Simulation summary

[r2SCAN] Ag2MoO4 in Cm: field gradient Vzz (Ag) = -8.47 ×10²¹ V/m², field gradient's asymmetry (Ag) = 0.80, field gradient Vzz (Mo) = -3.96 ×10²¹ V/m², field gradient's asymmetry (Mo) = 0.53, quadrupole coupling size (Mo) = 2.10 MHz, highest NQR line (Mo) = 0.601 MHz
[r²SCAN+U] Al2MoF9 in P-3m1: field gradient Vzz (Al) = 0.123 ×10²¹ V/m², field gradient's asymmetry (Al) = 0.00, quadrupole coupling size (Al) = 0.435 MHz, highest NQR line (Al) = 0.130 MHz, field gradient Vzz (Mo) = -2.21 ×10²¹ V/m², field gradient's asymmetry (Mo) = 0.00
[r2SCAN] calcium yttrium tin oxide (Ca2YSnO) in P4/mmm, tetragonal: field gradient Vzz (Ca) = -2.58 ×10²¹ V/m², field gradient's asymmetry (Ca) = 0.53, quadrupole coupling size (Ca) = 2.55 MHz, highest NQR line (Ca) = 0.530 MHz, field gradient Vzz (Y) = -6.99 ×10²¹ V/m², field gradient's asymmetry (Y) = 0.00
[r2SCAN] barium gold arsenide (BaAu4As3) in P4/mmm, tetragonal: field gradient Vzz (Ba) = -4.49 ×10²¹ V/m², field gradient's asymmetry (Ba) = 0.00, quadrupole coupling size (Ba) = 25.6 MHz, highest NQR line (Ba) = 12.8 MHz
[r2SCAN] Ce2AgS4 in Fdd2: field gradient Vzz (Ag) = -8.51 ×10²¹ V/m², field gradient's asymmetry (Ag) = 0.11
[r2SCAN] yttrium iridium silicide (YIr2Si4) in Pnma, orthorhombic: field gradient Vzz (Y) = 4.51 ×10²¹ V/m², field gradient's asymmetry (Y) = 0.06
[r2SCAN] Zn4In in Cmcm: field gradient Vzz (In) = 3.73 ×10²¹ V/m², field gradient's asymmetry (In) = 0.65, quadrupole coupling size (In) = 69.6 MHz, highest NQR line (In) = 11.2 MHz
[r²SCAN+rVV10] potassium sodium bismuth chloride (K2NaBiCl6) in P21/c, monoclinic: field gradient Vzz (K) = -0.79 ×10²¹ V/m², field gradient's asymmetry (K) = 0.54, quadrupole coupling size (K) = 1.15 MHz, highest NQR line (K) = 0.601 MHz, field gradient Vzz (Na) = 0.189 ×10²¹ V/m², field gradient's asymmetry (Na) = 0.83
[r2SCAN] HgZrTeO6 in P-31c, trigonal: field gradient Vzz (Zr) = 10.2 ×10²¹ V/m², field gradient's asymmetry (Zr) = 0.00, quadrupole coupling size (Zr) = 43.3 MHz, highest NQR line (Zr) = 13.0 MHz, field gradient Vzz (Te) = 2.37 ×10²¹ V/m², field gradient's asymmetry (Te) = 0.00
[r²SCAN+U] europium chromium fluoride (EuCrF6) in Fm-3m, cubic: field gradient Vzz (Cr) = 0.62 ×10²¹ V/m², field gradient's asymmetry (Cr) = 0.00, quadrupole coupling size (Cr) = 2.24 MHz, highest NQR line (Cr) = 1.12 MHz, field gradient Vzz (F) = 9.61 ×10²¹ V/m², field gradient's asymmetry (F) = 0.05
[r²SCAN+rVV10] thallium yttrium actinium telluride (Tl4YAc3Te8) in R-3m, rhombohedral: field gradient Vzz (Y) = -0.24 ×10²¹ V/m², field gradient's asymmetry (Y) = 0.00, field gradient Vzz (Ac) = 5.24 ×10²¹ V/m², field gradient's asymmetry (Ac) = 0.31
[r2SCAN] Rb5SbO5 in C2/c: field gradient Vzz (Sb) = -3.36 ×10²¹ V/m², field gradient's asymmetry (Sb) = 0.65, quadrupole coupling size (Sb) = 44.1 MHz, highest NQR line (Sb) = 12.4 MHz